Simulation summary

According to revPBE, tungsten sulfoselenide (WSeS) (P$\bar{6}$m2) (superlattice, 4/4 stacking) has a CBM effective mass of 0.58 m_e.
According to PBEsol, Ta$_2$CuAgS$_4$ (P3m1) (superlattice, 1/1 stacking) has a DOS within ~0.4 eV of E$_F$ of 0.134 states/eV per atom.
At the MACE-MPA-0 (machine-learned potential) level, Ti4CN3 (Cmmm) shows an E$_f$ of -1.59 eV atom⁻¹.
At the MS2 level, Na$_2$TaNbO$_6$ (R3) (remark: doubtful) shows a reciprocal of the direction-averaged inverse hole effective mass of 4.085 m_e.
At the PBE+D3 level, a two-dimensional crystal of Zn2AsBr (bilayer, 0° twist, Br atop As) (remark: doubtful: the gap is so narrow that the bands may be crossed or inverted) shows a calculated lowest direct band-gap energy E$_{dir}$ of 0.066 eV.
According to r2SCAN, an atomically thin sheet of InGaS$_2$ (180°-twisted bilayer, S-on-In stacking) (remark: doubtful) has an electron affinity (EA) of 4.75 eV.
According to MACE-MPA-0 (machine-learned potential), CoNiSi2Ge2 (R-3m) (2 + 2 superlattice) has an E$_f$ of -0.29 eV atom⁻¹.
According to r2SCAN, an atomically thin sheet of Zn$_2$PBr (bilayer, 0° twist, Br atop Br) (remark: doubtful) has an electron affinity (EA) of 4.04 eV.
At the MACE-MPA-0 (machine-learned potential) level, ZrTiN2 (C2/m) shows an E$_f$ of -1.70 eV atom⁻¹.
At the revPBE+D3 level, a sheet of SnS2 (two layers, turned 180°, S over S) shows an IP of 6.65 eV.
According to PET-OMAD-S (machine-learned potential), ZrTiTa2W2 (Pmna) (2 + 2 superlattice) has an incompressibility of 184 GPa.
According to PW91, TaWSiGe (Pmm2) (1 + 1 superlattice) has a calculated VBM–CBM gap of 0.00 eV.
At the PBEsol level, VTaO4 (I-4m2) shows a DOS within ~0.4 eV of E$_F$ of 0.469 states/eV per atom, a spin polarization ratio near the Fermi energy of 90.00 % and a maximum spin magnetic moment on a single atom of 1.765 μB.
At the LDA level, Nb2AsP (Imm2) shows a DOS within ~0.4 eV of E$_F$ of 0.302 states/eV per atom.
According to SevenNet-0 (machine-learned potential), TaSbNb$_2$C$_2$S$_2$ (Pmm2) (superlattice, 1/1 stacking) (remark: doubtful: it relaxed to a cell whose proportions differ from the given one's by over 8%) has a volume of 16.5 Å3/atom.
According to optB88-vdW, NbWMo6 (Pmmm) (1 + 1 superlattice) has an E$_f$ of -0.05 eV atom⁻¹.